Calculated properties

SiO adsorbed on Ni/Si-terminated NiSi(111) was studied in detailed balance with unit sticking on r2SCAN+rVV10//rev-vdW-DF2 (remark: the same calculation in rev-vdW-DF2 missed its lab check on binding energies), where its log₁₀ of the desorption rate coefficient in s⁻¹ at 200 °C equals -23.0, its log₁₀ of the desorption rate coefficient in s⁻¹ at 300 °C equals -16.0 and its log₁₀ of the desorption rate coefficient in s⁻¹ at 400 °C equals -11.1.
the reaction HfFCl₃(g) + e⁻ → HfCl₃⁻(g) + F(g) was studied in CCSD(T)//ωB97X-D3(BJ) (remark: not checked against measurements), where its 0 K thermochemical limit for the reaction equals 5.42 eV.
S on the O site in bixbyite Y₂O₃ was studied in DD-RSH-CAM (remark: this charge state isn't settled), where its nearest-neighbor S-O distance (charge state +6) equals 1.50 Å, its off-center displacement of S (charge state +6) equals 2.39 Å, its nearest-neighbor S-O distance (charge state +2) equals 1.67 Å, its off-center displacement of S (charge state +2) equals 1.28 Å, its nearest-neighbor S-Y distance (charge state 0) equals 2.48 Å and its off-center displacement of S (charge state 0) equals 0.39 Å.
Within r2SCAN on r2SCAN+rVV10 geometries, an unsupported (112) thin film of I41/amd anatase TiO₂ with a thickness of 2 metal-atom layers (clean surface) (remark: not checked against measurements; these methods wrongly put other TiO2 phases below rutile) is found to have an energy of the parent bulk crystal relative to bulk rutile (P42/mnm) of -42.5 meV per cation.
Be on the Al site in ordered Sc₀.₁₂₅Al₀.₈₇₅N (space group Cm) (atomically ordered alloy, substitution at the 2a Wyckoff site, 4 neighbouring N atoms, average site–N distance 1.91 Å) was studied in r2SCAN, where its number of singly occupied orbitals in the +1 charge state equals 0.0, its number of singly occupied orbitals in the 0 charge state equals 1 and its number of singly occupied orbitals in the -1 charge state equals 0.0.
the gas-phase dissociative electron attachment e⁻ + Ti(vinyl)(OMe)3 → Ti(OMe)3⁻ + C2H3 was studied in PBE0-D3(BJ)//ωB97X-D3(BJ) (remark: not checked against measurements), where its 0 K thermochemical limit for the reaction equals 2.77 eV.
Within ωB97M-V/C-PCM//B3LYP-D4 with no outer waters, the complex formation equilibrium [Sc(H₂O)₇]³⁺ + HPO₄²⁻ ⇄ [Sc(HPO₄)(H₂O)₅]⁺ + 2 H₂O in aqueous medium (ligand, in any protonation state: phosphate) (remark: the same calculation in ωB97M-V/SMD missed its lab check) is found to have a lg K for complex formation at 25 °C of 37.6.
the gas-phase dissociation Hdmamp → CH2NMe2 + (CH3)2COH (parent molecule: 1-dimethylamino-2-methyl-2-propanol) was studied in r2SCAN-D4//ωB97X-D3(BJ) (remark: not checked against measurements), where its BDE at 0 K equals 2.83 eV.